Calculated properties

Q: What does r2SCANh give for Mg₁₈Zn₁₈OSe₁₇S₁₈ (P3m1)?
A: The cell volume per atom is 22.3 Å³/atom.

Task: estimate the r²SCAN result for AgCu₂₄Ti₃Mo₄Se₃₂ (I-42m).
Answer: cell volume per atom 21.7 Å³/atom

Q: What does optB88-vdW give for Ge₃Te₄ (R-3m)?
A: The cell volume per atom is 28.3 Å³/atom.

Task: estimate the r²SCAN result for TaV15Si8O56 (R3).
Answer: cell volume per atom 13.6 Å³/atom

Task: estimate the r2SCAN+rVV10 result for LiSc₃Se₄ (I4/mmm).
Answer: cell volume per atom 19.9 Å³/atom

Q: What does HSE06+D3 give for HgBeS₂ (I-42d)?
A: The cell volume per atom is 18.4 Å³/atom.

Task: estimate the r²SCAN result for Mg₂Zr₅O₁₂ (P-1).
Answer: cell volume per atom 11.7 Å³/atom

Q: What does r²SCAN give for NiRh₃B₃ (Pnma)?
A: The cell volume per atom is 9.8 Å³/atom.

Q: What does PBEsol give for MgPd₂Ag (I4/mmm)?
A: The cell volume per atom is 15.5 Å³/atom.

Q: What does r²SCAN give for Ti₂VO₅ (C2/c)?
A: The cell volume per atom is 10.6 Å³/atom.

Q: What does r²SCAN give for La4N3F (Cmmm)?
A: The cell volume per atom is 18.3 Å³/atom.

Q: What does r2SCAN+rVV10 give for Rh₂AgZn₃ (Cmmm)?
A: The cell volume per atom is 13.7 Å³/atom.

Q: What does r²SCAN give for Ca₃La₂Ag₃VF₁₈ (Pm)?
A: The cell volume per atom is 13.5 Å³/atom.

Task: estimate the r²SCAN result for SrPt₄Si₄ (I422).
Answer: cell volume per atom 18.1 Å³/atom

Q: What does r²SCAN give for La₃InO₆ (Cmc2₁)?
A: The cell volume per atom is 16.4 Å³/atom.

Q: What does r2SCAN+rVV10 give for In7TiAs8S32 (I-4)?
A: The cell volume per atom is 25.2 Å³/atom.